Computed values

HZO (Pc), platinum-for-hafnium substitution (Pt_Hf), net spin moment: 1 μB for charge -3, 0 μB for charge -4
functional: HSE06
remark: it has rearranged away from the named sites; one charge is never the lowest (negative U); one vibration describes it poorly; such barriers missed their lab check, and real ones can be far lower
classical capture barrier from the configuration-coordinate curves (electron capture at charge -3): 0.12 eV
Marcus capture barrier (electron capture at charge -3): 0.02 eV

3C-silicon carbide (F-43m), iron-for-silicon substitution (Fe_Si), charge q = 0, n_def = 1×10²⁰ cm⁻³
functional: r2SCAN + T-matrix and Boltzmann transport
remark: this method missed its lab check; may not be converged in the phonon mesh
lattice thermal conductivity at 200 K: 458 W/(m K)
lattice thermal conductivity at 400 K: 217 W/(m K)
lattice thermal conductivity at 600 K: 148 W/(m K)

bare Ru(0001), RuO4 adsorbed on a full inhibitor layer of bis(dimethylamino)dimethylsilane (bound by SiMe2(NMe2)2 → SiC6H17N2* + ½ H2; 1.9 per nm²), less one molecule per cell,, 1.57 nm² cell, gas at 10 Pa
functional: transition-state theory on optB88-vdW//r2SCAN+rVV10
remark: not checked against measurements; with estimated vibrations
log10 of the equilibrium fractional coverage by the intact molecule, ignoring reactions (250 °C): 0.0

dissociation of adsorbed CH3NH2 into adsorbed CH3NH and H on Cu(111)
functional: RPBE//rev-vdW-DF2
activation barrier from the adsorbed reactant: 1.73 eV
energy of the transition state relative to the gas-phase reactant: 1.53 eV

amorphous InGaZnO4 (cooled at 3 K/ps), Ga atom (bonded to 4 O; 2.35 Å from the defect) at an O vacancy holding two H (charge +2; as one H on metal and a hydroxyl; the missing O was bonded to 3 Ga; nearest metals Ga at 1.6 Å, Ga at 2.1 Å, Ga at 2.7 Å, Ga at 2.9 Å and In at 3.4 Å)
functional: LAK on r2SCAN geometries
remark: such values missed their lab check; a learned potential made the glass; includes a lasting rearrangement of the glass; the sign means little, as η is near 1
quadrupole coupling C_Q of ⁷¹Ga: -21.4 MHz

Ir(111) slab with a p(2×2) array of O adatoms in threefold fcc positions (¼ monolayer), surface O atom (bonded to 3 Ir, and to Si of the adsorbate; 0.1 Å above the adsorbate-free surface's top heavy atom) beside intact adsorbed SiHCl3, surface concentration Γ = 0.98 nm⁻²
functional: r2SCAN+rVV10
remark: partly dissociated, with a bond stretched by over 18%; at best metastable, as a reacted form is lower
shortest bond length O-Ir: 2.14 Å
longest bond length O-Ir: 2.15 Å
bond length O-Si (to the adsorbate): 1.83 Å

molybdenum (Im-3m), substitutional Ag (Mo site) at the 1/2⟨111⟩ dislocation of screw character, 1/2⟨111⟩ dislocation, line along ⟨111⟩, one defect every 8.1 Å along the dislocation
functional: PBEsol
remark: the same calculation in r2SCAN missed its lab check in other metals
binding energy to the dislocation (positive if they attract): 0.87 eV

RuBr(CO)3⁻ + CO dissociation channel of gas-phase RuBr(CO)4⁻
functional: ωB97M-V//ωB97X-D3(BJ)
remark: not checked against measurements
dissociation energy at 0 K: 1.00 eV

yttrium replacing hafnium paired with a vacancy of oxygen at the 180-degree domain wall on (100) in polar orthorhombic (Pca21) HfO2, X2^- mode keeps its sign across the DW, polar layers unshifted, q = +1, pair at (0, 0, 0) and (0.25, -0.25, 0.25) in the nonpolar reference cell, O_3c site, 1 pair/51 Å² of DW
functional: r2SCAN+rVV10
remark: the defect changes its form as the wall passes
shortest bond of Y (at its best place at the wall): 2.20 Å
Bader charge of Y (at its best place at the wall): 2.24 e
shortest bond of Y (in its preferred domain): 2.10 Å
Bader charge of Y (in its preferred domain): 2.22 e

ionizing collision of an electron with a free MnOCl2 molecule producing MnOCl + Cl⁺ + 2e
functional: ωB97M-V//ωB97X-D3(BJ)
remark: not checked against measurements; spin-contaminated
thermochemical threshold energy at 0 K: 15.68 eV

(Na, Ga)-codoped w-ZnO with Na on 25% and Ga on 25% of cation sites, 0 GPa, Zn24Na12Ga12O48 quasirandom supercell, single configuration
functional: r2SCAN
remark: not checked against measurements; the gap is narrow, which makes responses unsure
electromechanical coupling kt²: 10.2 %

C (Fd-3m), interstitial C next to interstitial H, charge -1, Cs symmetry, atom: the defect's C, with 1 H and 3 C as neighbours
functional: r2SCAN
on-site force constant (stiffest axis, with all other atoms held): 89.8 eV/Å²
on-site force constant (middle axis, with all other atoms held): 70.8 eV/Å²
on-site force constant (softest axis, with all other atoms held): 63.5 eV/Å²

non-crystalline In–Ga–Zn oxide with [In]:[Ga]:[Zn] = 1:3:6, O atom (bonded to 2 Ga and 1 Zn; 2.82 Å from the defect) at an O vacancy holding two H (charge 0; as two H on metals; the missing O was bonded to 1 In, 1 Ga and 1 Zn; nearest metals Ga at 2.2 Å, Zn at 2.2 Å, In at 2.3 Å, Zn at 3.3 Å and Zn at 3.5 Å)
functional: r2SCAN
remark: not checked against measurements; a learned potential made the glass; with the core hole its sign may differ
initial-state O 1s binding-energy shift (relative to its element's mean in the defect-free film): -0.07 eV
initial-state O 1s binding-energy shift (relative to the same atom without the defect): -0.14 eV

bare AlN(10-10), surface Al atom (bonded to 3 N, and to Cl of the adsorbate; level with the adsorbate-free surface's top heavy atom; Al-N 1.78 to 1.90 Å, Al-adsorbate Cl 2.35 Å; one of 2 alike) beside intact adsorbed ZrCl4, coverage 1.08 per nm²
functional: PBEsol ΔSCF on r2SCAN+rVV10 geometries
remark: its lab check passed, but had no case like this
core-level Al 2p3/2 binding-energy shift (relative to the substrate's own line): 0.49 eV

the aqueous cleavage of the Si-Si bond of SiH2(OH)-SiH2SiH3 (a cluster model of silicon) by HF, 3 further explicit waters, etchant at 1 mol/L, associative path
functional: DLPNO-CCSD(T)/CBS//B3LYP-D4 plus ωB97M-V/SMD solvation
remark: this method missed its lab check; in ωB97M-V/SMD it lies below a neighboring minimum, so is no barrier from that side
Gibbs energy of the third transition state relative to the separated reactants (H transfer, 25 °C): 63.1 kJ/mol

gas-phase reaction [Be(NH2)2]2 → 2 Be(NH2)2
functional: r2SCAN-D4//PBE0-D3(BJ)
remark: not checked against measurements
dissociation enthalpy at 298 K: 206.8 kJ/mol